Computed values

At the BEEF-vdW level, Cr$_{2}$Hf$_{3}$Mo$_{6}$Zr (R3m) shows an atomic volume of 17.4 Å^3/atom.

According to LDA, ordered TaSe$_{0.75}$S$_{1.25}$ (P3m1) (remark: doubtful: it includes the strain energy of another functional's geometry) has a formation energy from the elements of -1.05 eV per atom.

According to MGGAC, Ca$_{2}$ClCuO$_{2}$ (R$\bar{3}$m) has a directionally averaged hole effective mass (harmonic mean) of 3.499 m0.

At the vdW-DF2 level, Li$_{2}$NbO$_{6}$Ta (Amm2) (remark: without LO-TO splitting) shows a highest-frequency Γ mode without LO–TO splitting of 841 cm^-1.